Calculated properties

Sn2AsTe [R-3m] / MACE-MPA-0 (machine-learned potential) / elastic constant C44 33.96 GPa / Poisson's ratio (Hill average) 0.288 / longitudinal speed of sound in a polycrystal 3.508 km/s / transverse speed of sound in a polycrystal 1.914 km/s / elastic Debye temperature 209.4 K
Fe2PtNi [R-3m] / MACE-MPA-0 (machine-learned potential) / elastic constant C44 61.66 GPa / Poisson's ratio (Hill average) 0.337 / longitudinal speed of sound in a polycrystal 4.955 km/s / transverse speed of sound in a polycrystal 2.455 km/s / elastic Debye temperature 348.3 K
Au4LaBa [P6/mmm] / MACE-MPA-0 (machine-learned potential) / elastic constant C44 15.40 GPa / Poisson's ratio (Hill average) 0.380 / longitudinal speed of sound in a polycrystal 2.483 km/s / transverse speed of sound in a polycrystal 1.092 km/s / elastic Debye temperature 121.9 K
Ni3FeCo4 [P-6m2] / MEAM (force field) / elastic constant C44 82.97 GPa / highest zone-centre vibration of the computed cell 308.2 cm⁻¹ / energy of mixing from CoNi and CoFe in the P-6m2 structure -10.30 meV/atom / Poisson's ratio (Hill average) 0.321 / longitudinal speed of sound in a polycrystal 6.178 km/s / transverse speed of sound in a polycrystal 3.174 km/s
ScZr4Co5 [P4/mmm] / MACE-MPA-0 (machine-learned potential) / elastic constant C44 34.85 GPa / Poisson's ratio (Hill average) 0.351 / longitudinal speed of sound in a polycrystal 4.963 km/s / transverse speed of sound in a polycrystal 2.380 km/s / elastic Debye temperature 315.5 K
ZnHg3Se2Te2 [R3m] / Stillinger-Weber (force field) / elastic constant C44 16.87 GPa / Poisson's ratio (Hill average) 0.345 / longitudinal speed of sound in a polycrystal 3.045 km/s / transverse speed of sound in a polycrystal 1.480 km/s / elastic Debye temperature 160.7 K
Ta2W2O11 [R-3m] / PET-OMAD-S+D3(BJ) (machine-learned potential) / elastic constant C44 20.71 GPa / Poisson's ratio (Hill average) 0.306
SrAu2ZnGa [I-4m2] / PET-OMat-S (machine-learned potential) / elastic constant C44 18.06 GPa / Poisson's ratio (Hill average) 0.409 / longitudinal speed of sound in a polycrystal 2.900 km/s / transverse speed of sound in a polycrystal 1.137 km/s / elastic Debye temperature 136.4 K
AlIr4 [I4/m] / SevenNet-l3i5 (machine-learned potential) / elastic constant C44 138.4 GPa / Poisson's ratio (Hill average) 0.355 / longitudinal speed of sound in a polycrystal 5.008 km/s / transverse speed of sound in a polycrystal 2.372 km/s / elastic Debye temperature 326.4 K
CuTlS [P4/nmm] / rVV10 / elastic constant C44 6.49 GPa / Poisson's ratio (Hill average) 0.384
FeHfGe [I4/mmm] / SevenNet-0 (machine-learned potential) / elastic constant C44 43.09 GPa / Poisson's ratio (Hill average) 0.372
TaRuO4 [I41md] / MACE-MPA-0 (machine-learned potential) / elastic constant C44 78.75 GPa / Poisson's ratio (Hill average) 0.341 / longitudinal speed of sound in a polycrystal 6.499 km/s / transverse speed of sound in a polycrystal 3.190 km/s / elastic Debye temperature 472.8 K
Ni2Pt3Co2 [R3m] / EAM (force field) / elastic constant C44 59.52 GPa / Poisson's ratio (Hill average) 0.361
CuAu8 [I4/mmm] / MACE-MPA-0 (machine-learned potential) / elastic constant C44 31.29 GPa / Poisson's ratio (Hill average) 0.424 / longitudinal speed of sound in a polycrystal 3.072 km/s / transverse speed of sound in a polycrystal 1.113 km/s / elastic Debye temperature 145.0 K
ordered InAs0.5Sb0.5 [I-42d] / GAM / elastic constant C44 27.72 GPa / Poisson's ratio (Hill average) 0.240 / Vickers hardness (empirical estimate) 3.261 GPa / longitudinal speed of sound in a polycrystal 3.515 km/s / transverse speed of sound in a polycrystal 2.055 km/s / elastic Debye temperature 208.2 K
W3V2Ti2 [R-3m] / PET-OMat-S (machine-learned potential) / elastic constant C44 45.81 GPa / Poisson's ratio (Hill average) 0.397 / longitudinal speed of sound in a polycrystal 4.688 km/s / transverse speed of sound in a polycrystal 1.939 km/s / elastic Debye temperature 262.3 K